Calculated properties

Within PET-OMat-S (machine-learned potential), an As atom occupying a Te lattice site (site 2 of 2) in Ge$_7$S$_2$Se$_3$Te$_2$ (space group Cm) (1 in 6) is found to have a substitution energy E$_{sub}$ of 0.35 eV.
Within r2SCAN, Cr substituting for Mo in MoIr3 (space group P63/mmc) (1 in 6) is found to have a substitution energy E$_{sub}$ of 0.92 eV.